DFT results

ZnAuLaCa [F-43m, No. 216]; AM05; lowest zone-center optical phonon frequency (negative if imaginary): 64.75 cm^-1